HSE06+D3(BJ) gives C32H16O6 in P21/c, monoclinic (pressure: 3 GPa) (remark: doubtful: the cell isn't fully relaxed) a calculated smallest direct gap of 1.476 eV. GGA-PBEsol predicts that Nb6AlSnC2 in Fm-3m has a ΔEf of -0.22 eV atom⁻¹. GGA-PBEsol predicts that PtCuGaAl in F-43m, cubic has a minimum optical phonon frequency ω_min at the Γ point (imaginary modes negative) of 93.36 1/cm. HSE06+D3 predicts that C8H4N2S2 in P21/c (at 3 GPa) has a calculated smallest direct gap of 3.670 eV and a directional harmonic mean hole mass ⟨1/mh*⟩⁻¹ of 1.895 m₀. HSE gives NaLiZnO2 in P3m1 (-3.6% uniaxial strain along [0001]) a volume per atom of 10.7 Å3/atom. vdW-DF2 predicts that Au3PO4 in P-43m, cubic has a volume per atom of 16.6 Å3/atom. r²SCAN gives BaMgCu2P2 in P-3m1, trigonal (under biaxial strain of +1.5% in the (10-10) plane) a volume per atom of 19.1 Å3/atom. DFT-LDA gives CaCu2ZnO4 in Pmmm, orthorhombic (remark: doubtful: it includes the strain energy of another functional's geometry) a ΔEf of -1.48 eV atom⁻¹. r2SCAN+rVV10 predicts that SnGe4Se4Te in R3m has a length of lattice vector a of 4.024 Å, a unit cell dimension c of 52.66 Å, a density of 5.752 g/cm3 and a mean nearest-neighbor separation of 2.715 Å. r²SCAN gives CdHgZn4S6 in P3m1 a volume per atom of 21.6 Å3/atom. r²SCAN gives Hf4NbC3N2 in R-3m a density of 12.22 g/cm3, a mean nearest-neighbor separation of 2.265 Å, a length of lattice vector a of 3.225 Å, a unit cell dimension c of 39.42 Å and a ⟨d⟩ from the Hf site to its 6 NNs of 2.280 Å. DFT-LDA gives C10H12Br2CuN4O2 in P-1 (at 2 GPa) a maximum local spin moment of 0.441 μB.